{"compound": "Zr2ZnAl intermetallic", "system": "(100)-oriented film, ~11 Å slab cut parallel to {110} of the tetragonal parent structure, with Tl occupying the outermost Al sites", "method": "DFT (PBEsol)", "density of states within about 0.2 eV of the Fermi energy [states/eV per atom]": 0.928}
{"compound": "Pd4Ag intermetallic", "space_group": "R-3m", "system": "(10-11) face, slab thickness = 7.1 Å", "method": "DFT (PBEsol)", "density of states within about 0.2 eV of the Fermi energy [states/eV per atom]": 1.763}
{"compound": "TaPd2Cu intermetallic", "space_group": "P4/mmm", "system": "(1 1 0) face, slab thickness = 8.0 Å", "method": "r2SCAN meta-GGA", "remark": "doubtful", "density of states within about 0.2 eV of the Fermi energy [states/eV per atom]": 0.715}
{"compound": "Zr2InAl intermetallic", "space_group": "I4/mmm", "system": "(1 0 0) face, slab thickness = 4.3 Å", "method": "r2SCAN meta-GGA", "density of states within about 0.2 eV of the Fermi energy [states/eV per atom]": 1.801}
{"compound": "PdNiP", "space_group": "P4/nmm", "system": "(100) surface, 14.3 Å film", "method": "DFT-LDA", "density of states within about 0.2 eV of the Fermi energy [states/eV per atom]": 0.477}
{"compound": "SrAu4ZnIn intermetallic", "system": "(100)-oriented film, thickness of about 7 Å, with substitution of the outermost Au by Cu", "method": "r2SCAN meta-GGA", "remark": "doubtful", "density of states within about 0.2 eV of the Fermi energy [states/eV per atom]": 0.327}
{"compound": "calcium platinum aluminum germanide (CaPt2AlGe)", "space_group": "P4/nmm", "method": "DFT-LDA", "density of states within about 0.2 eV of the Fermi energy [states/eV per atom]": 0.586}
{"compound": "ScTa2Ga4 intermetallic", "system": "(101)-oriented film, ≈13-Å-thick layer, indices in the ordered crystal's lattice basis", "method": "rMS-RPBEl", "density of states within about 0.2 eV of the Fermi energy [states/eV per atom]": 0.568}
{"compound": "Hf4SnGe", "space_group": "P4/mcc", "system": "(101) surface, 8.4 Å film", "method": "HSE06 hybrid DFT", "density of states within about 0.2 eV of the Fermi energy [states/eV per atom]": 0.464}
{"compound": "MgLaNi2Ga2", "space_group": "P-3m1", "system": "(11-20) surface, 6.3 Å film", "method": "HSE12s", "density of states within about 0.2 eV of the Fermi energy [states/eV per atom]": 0.703}
{"compound": "ScIrAl2 intermetallic", "space_group": "Cmcm", "method": "DFT (PBEsol)", "density of states within about 0.2 eV of the Fermi energy [states/eV per atom]": 0.573, "isotropic shear modulus μ (Hill approximation) [GPa]": 49.21, "E_VRH [GPa]": 130.4, "Poisson's ratio (Voigt–Reuss–Hill average)": 0.325, "polycrystalline longitudinal elastic wave velocity vl [km/s]": 5.168, "isotropic aggregate VS [km/s]": 2.630}
{"compound": "TaNi2Ga", "space_group": "Fm-3m", "system": "(110) surface, 8.4 Å film", "method": "r2SCAN+rVV10", "density of states within about 0.2 eV of the Fermi energy [states/eV per atom]": 0.673}
{"compound": "Hf2Ti2Se5Te3", "space_group": "Pm", "system": "ultrathin sheet, 3 layers thick", "method": "rVV10", "density of states within about 0.2 eV of the Fermi energy [states/eV per atom]": 0.337}
{"compound": "NbW2S5Te", "space_group": "Cm", "system": "ultrathin sheet, 2 layers thick", "method": "r2SCAN+D3(BJ)", "density of states within about 0.2 eV of the Fermi energy [states/eV per atom]": 0.333}
{"compound": "Ca5PdAg4 intermetallic", "space_group": "P4/mmm", "system": "(1 0 1) face, slab thickness = 10.6 Å", "method": "HSE06 hybrid DFT", "density of states within about 0.2 eV of the Fermi energy [states/eV per atom]": 0.439}
{"compound": "V8Sn", "space_group": "I4/mmm", "system": "(101) surface, 8.6 Å film", "method": "DFT-LDA", "density of states within about 0.2 eV of the Fermi energy [states/eV per atom]": 1.179}
{"compound": "scandium rhodium germanide (Sc6Rh5Ge)", "space_group": "Immm", "system": "(0 0 1) face, slab thickness = 6.8 Å", "method": "HSE03", "remark": "doubtful", "density of states within about 0.2 eV of the Fermi energy [states/eV per atom]": 0.360}
{"compound": "rhodium manganese telluride (RhMn3Te8)", "space_group": "R-3m", "system": "ultrathin sheet, 1L", "method": "DFT (PBEsol)", "density of states within about 0.2 eV of the Fermi energy [states/eV per atom]": 0.337, "highest spin magnetic moment among all atomic sites [μ_B]": 3.518}
{"compound": "Ti3Au4Al intermetallic", "space_group": "I4/mmm", "method": "DFT (PBEsol)", "density of states within about 0.2 eV of the Fermi energy [states/eV per atom]": 0.771, "degree of spin polarisation around EF [%]": 4.45, "isotropic shear modulus μ (Hill approximation) [GPa]": 40.20, "E_VRH [GPa]": 111.0, "elastic stiffness coefficient c11 [GPa]": 219.4, "elastic stiffness coefficient c12 [GPa]": 97.49}
{"compound": "ZrCd intermetallic", "space_group": "P4/nmm", "system": "(1 1 0) face, slab thickness = 6.5 Å", "method": "v2-sregTM", "density of states within about 0.2 eV of the Fermi energy [states/eV per atom]": 1.362}
{"compound": "hcp nickel", "method": "TASK", "density of states within about 0.2 eV of the Fermi energy [states/eV per atom]": 1.831, "Fermi velocity averaged over the Fermi surface [10⁵ m/s]": 2.222, "degree of spin polarisation around EF [%]": -85.67, "highest spin magnetic moment among all atomic sites [μ_B]": 0.708, "experiment": "Ni (fcc, Fm-3m): ordered moment 0.6 μB (for Ni, 0 K, neutron diffraction)"}
{"compound": "vanadium tetraphosphide", "space_group": "C2/c", "system": "(0 0 1) face, slab thickness = 10.8 Å", "method": "r2SCAN+rVV10", "density of states within about 0.2 eV of the Fermi energy [states/eV per atom]": 0.421}
{"compound": "Zr2WVC4", "space_group": "R3m", "system": "(11-20) surface, 6.3 Å film", "method": "N12", "density of states within about 0.2 eV of the Fermi energy [states/eV per atom]": 0.477}
{"compound": "silver tin selenide (AgSn4Se5)", "space_group": "I4/m", "system": "(1 0 0) face, slab thickness = 9.2 Å", "method": "r2SCAN meta-GGA", "density of states within about 0.2 eV of the Fermi energy [states/eV per atom]": 0.302}
{"compound": "nickel arsenic sulfide", "space_group": "Pca2_1", "system": "(1 0 0) face, slab thickness = 5.6 Å", "method": "r2SCAN+SOC", "density of states within about 0.2 eV of the Fermi energy [states/eV per atom]": 0.544}
{"compound": "V2MoS6", "space_group": "C2/m", "system": "sheet, 1 layer", "method": "vdW-DF2", "density of states within about 0.2 eV of the Fermi energy [states/eV per atom]": 0.423}
{"compound": "Mn2CrGeN", "space_group": "I4/mcm", "system": "(1 0 0) face, slab thickness = 7.8 Å", "method": "HSE06 hybrid DFT", "density of states within about 0.2 eV of the Fermi energy [states/eV per atom]": 0.170, "degree of spin polarisation around EF [%]": -9.74, "highest spin magnetic moment among all atomic sites [μ_B]": 3.364}
{"compound": "Y3CuAl5 intermetallic", "space_group": "P-62m", "system": "(10-10) face, slab thickness = 18.1 Å", "method": "DFT-LDA", "density of states within about 0.2 eV of the Fermi energy [states/eV per atom]": 0.448}
{"compound": "BaYCo4P4", "space_group": "P4/mmm", "system": "(101) surface, 3.5 Å film", "method": "HSE06 hybrid DFT", "density of states within about 0.2 eV of the Fermi energy [states/eV per atom]": 0.161, "degree of spin polarisation around EF [%]": 95.12, "highest spin magnetic moment among all atomic sites [μ_B]": 1.406}
{"compound": "molybdenum nitride (Mo3N2)", "space_group": "R-3c", "system": "(10-11) face, slab thickness = 8.3 Å", "method": "HSE06 hybrid DFT", "density of states within about 0.2 eV of the Fermi energy [states/eV per atom]": 0.488}
{"compound": "Ti3Al7 intermetallic", "space_group": "C2/m", "system": "(1 1 0) face, slab thickness = 3.7 Å", "method": "DFT (PBEsol)", "density of states within about 0.2 eV of the Fermi energy [states/eV per atom]": 0.836}
{"compound": "LaRhAl2 intermetallic", "system": "(001)-oriented film, ≈11-Å-thick layer with the outermost Al substituted by Sn, indices in the ordered crystal's lattice basis", "method": "DFT-LDA", "density of states within about 0.2 eV of the Fermi energy [states/eV per atom]": 0.709}